First-principles data

Formula; Case; Theory; Remark; Reaction energy of the ligand's uptake [eV]
AlN(0001), with three F for every four top Al atoms; reaction AlCl* + F* + SiCl4(g) → AlCl2* + SiFCl3(g) at a top Al atom (originally bonded to 3 N and 3 F), periodic surface cell, 1.33 nm² in area; HSE06-D3(BJ)//r2SCAN+rVV10; "not checked against measurements; the polar slab has an unscreened field"; -0.73
amorphous ZrF4; reaction ZrCl2* + F* + HCl(g) → ZrCl3* + HF(g) at a top Zr atom (originally bonded to 6 F), periodic surface cell, 1.39 nm² in area; r2SCAN+rVV10; "not checked against measurements; a state may be metastable; one site of one small amorphous model"; 0.73
amorphous-phase HfO2, θ(F) = 6.7 nm⁻²; reaction Hf(OCH3)* + F* + CH3OH(g) → Hf(OCH3)2* + HF(g) at a top Hf atom (originally bonded to 5 F and 1 O), periodic surface cell, 1.19 nm² in area; HSE06-D3(BJ)//r2SCAN+rVV10; "not checked against measurements; one patch of a glass that a learned potential made; the surface is metastable, as it has a lower form"; 0.00
fluorinated α-Al2O3(0001), θ(F) = 10.2 nm⁻²; reaction Al* + F* + SiBr4(g) → AlBr* + SiFBr3(g) at a top Al atom (originally bonded to 3 F and 3 O), surface: rebuilt, cell area: 1.37 nm²; HSE06-D3(BJ)//r2SCAN+rVV10; "not checked against measurements; the starting site has a lower form; the surface has many rebuilt forms, and lower ones may exist"; -0.35
amorphous AlOF; reaction Al(NMe2)2* + F* + Ga(NMe2)3(g) → Al(NMe2)3* + GaF(NMe2)2(g) at a top Al atom (originally bonded to 4 F and 2 O), surface: rebuilt, cell area: 1.39 nm²; RPBE//r2SCAN+rVV10; "not checked against measurements; a state may be metastable; one site of one small amorphous model"; 3.28
amorphous AlF3; reaction Al(C2H5)2* + F* + Zn(C2H5)2(g) → Al(C2H5)3* + ZnF(C2H5)(g) at a top Al atom (originally bonded to 5 F), periodic surface cell, 1.39 nm² in area; ωB97M-V//r2SCAN+rVV10; "not checked against measurements; a state may be metastable; one site of one small amorphous model"; 1.85
fluorinated β-Ga2O3 (010) surface with an F coverage of 11.6 nm⁻²; reaction Ga(SCH3)* + F* + CH3SH(g) → Ga(SCH3)2* + HF(g) at a top Ga atom (originally bonded to 3 F and 2 O), periodic surface cell, 1.37 nm² in area; r2SCAN+rVV10; "not checked against measurements; a state may be metastable; the surface is metastable, as it has a lower form"; -0.12
HfF4(100); reaction Hf(C2H5)2* + F* + C2H6(g) → Hf(C2H5)3* + HF(g) at a top Hf atom (originally bonded to 6 F), 1.52 nm² cell; rev-vdW-DF2//r2SCAN+rVV10; not checked against measurements; 3.01
amorphous HfF4; reaction Hf(C2H5)2* + F* + Zn(C2H5)2(g) → Hf(C2H5)3* + ZnF(C2H5)(g) at a top Hf atom (originally bonded to 6 F), periodic surface cell, 1.39 nm² in area; rev-vdW-DF2//r2SCAN+rVV10; "not checked against measurements; one site of one small amorphous model"; 1.65
ZnF2 surface with (110) orientation; reaction Zn* + F* + SiH4(g) → ZnH* + SiH3F(g) at a top Zn atom (originally bonded to 5 F), periodic surface cell, 1.65 nm² in area; r2SCAN+rVV10; "not checked against measurements; a state may be metastable"; 0.22
clean SnO2(110) (rutile); reaction Sn(CH3COO)3* + CH3COOH(g) → Sn(CH3COO)4* + H* (on O) at a top Sn atom (originally bonded to 5 O), periodic surface cell, 1.29 nm² in area; r2SCAN+rVV10; "not checked against measurements; a state may be metastable; crowded by its periodic images; sensitive to the slab's thickness"; -0.60
F-terminated wurtzite ZnO(10-10) with 11.9 F/nm²; reaction Zn(CH3)* + F* + CH4(g) → Zn(CH3)2* + HF(g) at a top Zn atom (originally bonded to 4 F and 1 O), periodic surface cell, 1.34 nm² in area; rev-vdW-DF2//r2SCAN+rVV10; "not checked against measurements; a state may be metastable; the surface is metastable, as it has a lower form"; 1.76
clean TiO2(110) (rutile); reaction Ti(HCOO)3* + HCOOH(g) → Ti(HCOO)4* + H* (on O) at a top Ti atom (originally bonded to 5 O), periodic surface cell, 1.15 nm² in area; r2SCAN+rVV10; "not checked against measurements; a state may be metastable; sensitive to the slab's thickness"; -0.85
amorphous GaF3; reaction Ga* + F* + Hhfac(g) → Ga(hfac)* + HF(g) at a top Ga atom (originally bonded to 5 F), 1.39 nm² cell; ωB97M-V//r2SCAN+rVV10; "not checked against measurements; one site of one small amorphous model"; -0.76
BaF2 surface with (111) orientation; reaction Ba(acac)* + F* + Sn(acac)2(g) → Ba(acac)2* + SnF(acac)(g) at a top Ba atom (originally bonded to 7 F), periodic surface cell, 1.48 nm² in area; rev-vdW-DF2//r2SCAN+rVV10; not checked against measurements; 0.00
MgF2(110); reaction Mg* + F* + HNMe2(g) → Mg(NMe2)* + HF(g) at a top Mg atom (originally bonded to 5 F), 1.58 nm² cell; rev-vdW-DF2//r2SCAN+rVV10; not checked against measurements; 2.43
bare monoclinic HfO2(-111); reaction Hf(OCH3)* + CH3OH(g) → Hf(OCH3)2* + H* (on O) at a top Hf atom (originally bonded to 6 O), 1.31 nm² cell; rev-vdW-DF2//r2SCAN+rVV10; not checked against measurements; -1.41
CoCl2 surface with (10-14) orientation; reaction Co(THF)* + THF(g) → Co(THF)2* at a top Co atom (originally bonded to 5 Cl), periodic surface cell, 1.49 nm² in area; rev-vdW-DF2//r2SCAN+rVV10; not checked against measurements; -0.28
LaF3 surface with (0001) orientation; reaction La* + F* + HCOOH(g) → La(HCOO)* + HF(g) at a top La atom (originally bonded to 9 F), periodic surface cell, 1.33 nm² in area; HSE06-D3(BJ)//r2SCAN+rVV10; not checked against measurements; -0.05
sixfold-coordinated site on ScF3(100); reaction Sc* + F* + Al(CH3)3(g) → Sc(CH3)* + AlF(CH3)2(g) at a top Sc atom (originally bonded to 6 F), periodic surface cell, 1.62 nm² in area; rev-vdW-DF2//r2SCAN+rVV10; not checked against measurements; 0.53
LaCl3 surface with (10-10) orientation; reaction La(py)* + pyridine(g) → La(py)2* (py = pyridine) at a top La atom (originally bonded to 8 Cl), periodic surface cell, 1.96 nm² in area; r2SCAN+rVV10; "not checked against measurements; a state may be metastable"; -0.48
InF3(01-12); reaction In* + F* + H(Me2amd)(g) → In(Me2amd)* + HF(g) (Me2amd = N,N'-dimethylacetamidinate) at a top In atom (originally bonded to 6 F), 1.17 nm² cell; HSE06-D3(BJ)//r2SCAN+rVV10; not checked against measurements; -0.79
Cu(111) surface with an adatom; reaction Cu(acac)* + Hacac(g) → Cu(acac)2* + 0.5 H2(g) at the added Cu atom (originally bonded to 3 Cu), periodic surface cell, 1.37 nm² in area; RPBE//r2SCAN+rVV10; "not checked against measurements; crowded by its periodic images"; 1.51
MnCl2 surface with (10-14) orientation; reaction Mn* + PMe3(g) → Mn(PMe3)* at a top Mn atom (originally bonded to 5 Cl), periodic surface cell, 1.58 nm² in area; ωB97M-V//r2SCAN+rVV10; not checked against measurements; -1.24